DFT results

When Ba₆Sb₂I₃Br (C2/m) is calculated with r2SCAN+rVV10, the I 5p PDOS per atom integrated over occupied states is 5.7, the barycentre of the filled part of the I 5p band referenced to the Fermi energy is -5.45 eV, the Br 4p PDOS per atom integrated over occupied states is 5.7 and the barycentre of the filled part of the Br 4p band referenced to the Fermi energy is -6.31 eV.
We ran r2SCAN+rVV10 on NaZn₂GaBr₆ (C2/c) and found that its Zn 3d PDOS per atom integrated over occupied states is 10, its occupied Zn 3d band center relative to the valence band maximum is -6.73 eV, its Ga 4s PDOS per atom integrated over occupied states is 1.9, its occupied Ga 4s band center relative to the valence band maximum is -2.88 eV, its Ga 4p PDOS per atom integrated over occupied states is 0.9 and its Br 4p PDOS per atom integrated over occupied states is 5.6.
We ran r²SCAN on Ni₂IrZn₈ (C2/m) and found that its Ni 3d PDOS per atom integrated over occupied states is 9.1, its barycentre of the filled part of the Ni 3d band referenced to the Fermi energy is -1.75 eV, its Ir 5d PDOS per atom integrated over occupied states is 8.6, its barycentre of the filled part of the Ir 5d band referenced to the Fermi energy is -2.71 eV, its Zn 3d PDOS per atom integrated over occupied states is 10 and its barycentre of the filled part of the Zn 3d band referenced to the Fermi energy is -7.68 eV.
When LaGaPoO₆ (P3̄1c) is calculated with r²SCAN, the Ga 4p PDOS per atom integrated over occupied states is 0.7, the occupied Ga 4p band center relative to the valence band maximum is -3.01 eV, the Po 6p PDOS per atom integrated over occupied states is 1.3, the occupied Po 6p band center relative to the valence band maximum is -4.22 eV, the O 2p PDOS per atom integrated over occupied states is 4.9 and the occupied O 2p band center relative to the valence band maximum is -1.66 eV.
When TiZnInGa (Pmmm) is calculated with r²SCAN, the Ti 3d PDOS per atom integrated over occupied states is 3.2, the barycentre of the filled part of the Ti 3d band referenced to the Fermi energy is -1.77 eV, the Zn 3d PDOS per atom integrated over occupied states is 9.9, the barycentre of the filled part of the Zn 3d band referenced to the Fermi energy is -7.91 eV, the In 5s PDOS per atom integrated over occupied states is 1.1 and the barycentre of the filled part of the In 5s band referenced to the Fermi energy is -6.66 eV.
When C₁₄H₁₂O₄S₈ (P1̄) is calculated with r2SCAN+rVV10, the C 2p PDOS per atom integrated over occupied states is 2.4, the occupied C 2p band center relative to the valence band maximum is -6.83 eV, the H 1s PDOS per atom integrated over occupied states is 0.6, the occupied H 1s band center relative to the valence band maximum is -6.90 eV, the O 2p PDOS per atom integrated over occupied states is 4.1 and the occupied O 2p band center relative to the valence band maximum is -5.55 eV.
We ran r2SCAN+U+rVV10 on Suzuki-phase Na₆MnBr₈ and found that its Mn 3d PDOS per atom integrated over occupied states is 5.2, its occupied Mn 3d band center relative to the valence band maximum is -3.06 eV, its Br 4p PDOS per atom integrated over occupied states is 5.7 and its occupied Br 4p band center relative to the valence band maximum is -1.66 eV.
When CsCeAuTe3 (Cmcm) is calculated with r2SCAN+rVV10, the Cs 5p PDOS per atom integrated over occupied states is 6.0, the occupied Cs 5p band center relative to the valence band maximum is -8.56 eV, the Ce 5d PDOS per atom integrated over occupied states is 2.3, the Ce 4f PDOS per atom integrated over occupied states is 1.1, the occupied Ce 4f band center relative to the valence band maximum is -0.71 eV and the Au 5d PDOS per atom integrated over occupied states is 9.7.
We ran r2SCAN+rVV10 on C₂H₉N₄O₄PS (P1̄) and found that its C 2p PDOS per atom integrated over occupied states is 1.8, its occupied C 2p band center relative to the valence band maximum is -6.32 eV, its H 1s PDOS per atom integrated over occupied states is 0.4, its occupied H 1s band center relative to the valence band maximum is -8.09 eV, its P 3p PDOS per atom integrated over occupied states is 1.1 and its occupied P 3p band center relative to the valence band maximum is -6.22 eV.
When ZnSbO₂Br (P2₁/m) is calculated with r2SCAN+rVV10, the O 2p PDOS per atom integrated over occupied states is 5.1, the occupied O 2p band center relative to the valence band maximum is -4.10 eV, the Br 4p PDOS per atom integrated over occupied states is 5.6 and the occupied Br 4p band center relative to the valence band maximum is -1.91 eV.
We ran r²SCAN on Sc₁₂Pt₆In (Im3̄) and found that its In 5p PDOS per atom integrated over occupied states is 3.2 and its barycentre of the filled part of the In 5p band referenced to the Fermi energy is -1.83 eV.
We ran r2SCAN+U on TlFe(SeO₄)₂ (R3̄) and found that its Tl 6s PDOS per atom integrated over occupied states is 2.0, its occupied Tl 6s band center relative to the valence band maximum is -2.02 eV, its Tl 6p PDOS per atom integrated over occupied states is 0.4, its occupied Tl 6p band center relative to the valence band maximum is -2.48 eV, its Fe 3d PDOS per atom integrated over occupied states is 5.6 and its occupied Fe 3d band center relative to the valence band maximum is -5.92 eV.
We ran r2SCAN+U on trititanium pentaoxide (Ti₃O₅) (P1) and found that its Ti 3d PDOS per atom integrated over occupied states is 2.0, its occupied Ti 3d band center relative to the valence band maximum is -4.51 eV, its O 2p PDOS per atom integrated over occupied states is 5.0 and its occupied O 2p band center relative to the valence band maximum is -5.41 eV.
When La₃Au₂In (P4/mmm) is calculated with r²SCAN, the In 5s PDOS per atom integrated over occupied states is 1.2, the barycentre of the filled part of the In 5s band referenced to the Fermi energy is -5.28 eV, the In 5p PDOS per atom integrated over occupied states is 2.0 and the barycentre of the filled part of the In 5p band referenced to the Fermi energy is -1.42 eV.
When LaYCo (P2₁/m) is calculated with r²SCAN, the La 5d PDOS per atom integrated over occupied states is 2.6, the barycentre of the filled part of the La 5d band referenced to the Fermi energy is -1.75 eV, the La 4f PDOS per atom integrated over occupied states is 0.2, the barycentre of the filled part of the La 4f band referenced to the Fermi energy is -1.39 eV, the Y 4d PDOS per atom integrated over occupied states is 1.9 and the barycentre of the filled part of the Y 4d band referenced to the Fermi energy is -1.43 eV.
When BaPt₂Ga (Pmmn) is calculated with r²SCAN, the Ba 5p PDOS per atom integrated over occupied states is 6.0, the barycentre of the filled part of the Ba 5p band referenced to the Fermi energy is -13.59 eV, the Pt 5d PDOS per atom integrated over occupied states is 9.2, the barycentre of the filled part of the Pt 5d band referenced to the Fermi energy is -3.07 eV, the Ga 4s PDOS per atom integrated over occupied states is 1.3 and the barycentre of the filled part of the Ga 4s band referenced to the Fermi energy is -6.96 eV.
When C₁₉H₁₄N₄OS (P1̄) is calculated with r2SCAN+rVV10, the C 2p PDOS per atom integrated over occupied states is 2.7, the occupied C 2p band center relative to the valence band maximum is -4.73 eV, the H 1s PDOS per atom integrated over occupied states is 0.7, the occupied H 1s band center relative to the valence band maximum is -5.45 eV, the O 2p PDOS per atom integrated over occupied states is 4.6 and the occupied O 2p band center relative to the valence band maximum is -3.39 eV.
We ran r2SCAN+rVV10 on C₆H₅Ag₂BrO₅S (P2₁/c) and found that its Ag 4d PDOS per atom integrated over occupied states is 9.9, its occupied Ag 4d band center relative to the valence band maximum is -2.39 eV, its H 1s PDOS per atom integrated over occupied states is 0.5, its occupied H 1s band center relative to the valence band maximum is -7.18 eV, its C 2p PDOS per atom integrated over occupied states is 2.6 and its occupied C 2p band center relative to the valence band maximum is -5.53 eV.
We ran r²SCAN on Ca₂Ni₃RhSb₄ (P4̄m2) and found that its Ni 3d PDOS per atom integrated over occupied states is 9.0, its barycentre of the filled part of the Ni 3d band referenced to the Fermi energy is -1.95 eV, its Rh 4d PDOS per atom integrated over occupied states is 8.6, its barycentre of the filled part of the Rh 4d band referenced to the Fermi energy is -2.55 eV, its Sb 5s PDOS per atom integrated over occupied states is 1.7 and its barycentre of the filled part of the Sb 5s band referenced to the Fermi energy is -10.03 eV.
We ran r2SCAN+U on ZrGeMoO₆ (P4₂nm) and found that its Mo 4d PDOS per atom integrated over occupied states is 3.7, its occupied Mo 4d band center relative to the valence band maximum is -3.72 eV, its O 2p PDOS per atom integrated over occupied states is 4.9 and its occupied O 2p band center relative to the valence band maximum is -3.73 eV.
When C₁₅H₁₃N₃OS₂ (P1̄) is calculated with r2SCAN+rVV10, the C 2p PDOS per atom integrated over occupied states is 2.7, the occupied C 2p band center relative to the valence band maximum is -5.00 eV, the H 1s PDOS per atom integrated over occupied states is 0.7, the occupied H 1s band center relative to the valence band maximum is -5.73 eV, the O 2p PDOS per atom integrated over occupied states is 4.6 and the occupied O 2p band center relative to the valence band maximum is -3.49 eV.
We ran r2SCAN+rVV10 on Ba2CuAu3Sb4 (P-4m2) and found that its Ba 5p PDOS per atom integrated over occupied states is 6.0, its barycentre of the filled part of the Ba 5p band referenced to the Fermi energy is -13.84 eV, its Cu 3d PDOS per atom integrated over occupied states is 9.8, its barycentre of the filled part of the Cu 3d band referenced to the Fermi energy is -2.75 eV, its Au 5d PDOS per atom integrated over occupied states is 9.7 and its barycentre of the filled part of the Au 5d band referenced to the Fermi energy is -5.04 eV.
When Ni₅Ir₂GaSi₂ (P4/mbm) is calculated with r²SCAN, the Ga 4p PDOS per atom integrated over occupied states is 2.4, the barycentre of the filled part of the Ga 4p band referenced to the Fermi energy is -4.34 eV, the Si 3p PDOS per atom integrated over occupied states is 2.9 and the barycentre of the filled part of the Si 3p band referenced to the Fermi energy is -5.41 eV.
When CsCd₅Cl₁₁ (C2/m) is calculated with r2SCAN+rVV10, the Cs 5p PDOS per atom integrated over occupied states is 6.0, the occupied Cs 5p band center relative to the valence band maximum is -5.96 eV, the Cd 4d PDOS per atom integrated over occupied states is 10, the occupied Cd 4d band center relative to the valence band maximum is -6.79 eV, the Cl 3p PDOS per atom integrated over occupied states is 5.7 and the occupied Cl 3p band center relative to the valence band maximum is -1.56 eV.
We ran r²SCAN on Ca2Ni4GeP3 (P-4m2) and found that its P 3p PDOS per atom integrated over occupied states is 4.1 and its barycentre of the filled part of the P 3p band referenced to the Fermi energy is -4.33 eV.
When GeVTe3 (R-3) is calculated with r2SCAN+rVV10, the Ge 4s PDOS per atom integrated over occupied states is 1.4, the barycentre of the filled part of the Ge 4s band referenced to the Fermi energy is -9.25 eV, the Ge 4p PDOS per atom integrated over occupied states is 2.5, the V 3d PDOS per atom integrated over occupied states is 3.7, the barycentre of the filled part of the V 3d band referenced to the Fermi energy is -1.47 eV and the Te 5s PDOS per atom integrated over occupied states is 1.8.
When LaY₂Pt₂AgIn₃ (Amm2) is calculated with r²SCAN, the Pt 5d PDOS per atom integrated over occupied states is 9.0, the barycentre of the filled part of the Pt 5d band referenced to the Fermi energy is -3.29 eV, the Ag 4d PDOS per atom integrated over occupied states is 9.7, the barycentre of the filled part of the Ag 4d band referenced to the Fermi energy is -5.56 eV, the In 5s PDOS per atom integrated over occupied states is 1.2 and the barycentre of the filled part of the In 5s band referenced to the Fermi energy is -5.79 eV.
We ran r2SCAN+rVV10 on Rb2CoTe2 (Ibam) and found that its Rb 4p PDOS per atom integrated over occupied states is 6.0, its occupied Rb 4p band center relative to the valence band maximum is -11.28 eV, its Co 3d PDOS per atom integrated over occupied states is 7.6, its occupied Co 3d band center relative to the valence band maximum is -2.12 eV, its Te 5s PDOS per atom integrated over occupied states is 1.8 and its occupied Te 5s band center relative to the valence band maximum is -10.09 eV.
When Lu₂FeB₆ (Pbam) is calculated with r²SCAN, the B 2p PDOS per atom integrated over occupied states is 2.5 and the barycentre of the filled part of the B 2p band referenced to the Fermi energy is -4.63 eV.
We ran r²SCAN on Zr₂V₂GeSi (P4mm) and found that its Ge 4p PDOS per atom integrated over occupied states is 3.2, its barycentre of the filled part of the Ge 4p band referenced to the Fermi energy is -3.01 eV, its Si 3p PDOS per atom integrated over occupied states is 3.1 and its barycentre of the filled part of the Si 3p band referenced to the Fermi energy is -2.97 eV.
When CsNaPuCl₆ (P3̄1c) is calculated with r2SCAN+U, the Cs 5p PDOS per atom integrated over occupied states is 6.0, the occupied Cs 5p band center relative to the valence band maximum is -6.00 eV, the Pu 6d PDOS per atom integrated over occupied states is 2.2, the Pu 5f PDOS per atom integrated over occupied states is 4.8, the occupied Pu 5f band center relative to the valence band maximum is -1.45 eV and the Cl 3p PDOS per atom integrated over occupied states is 5.4.
We ran r2SCAN+rVV10 on Cs2RbTlBr6 (P21/c) and found that its Cs 5p PDOS per atom integrated over occupied states is 6.0, its occupied Cs 5p band center relative to the valence band maximum is -6.30 eV, its Rb 4p PDOS per atom integrated over occupied states is 6.0, its occupied Rb 4p band center relative to the valence band maximum is -8.98 eV, its Tl 6s PDOS per atom integrated over occupied states is 1.1 and its occupied Tl 6s band center relative to the valence band maximum is -5.21 eV.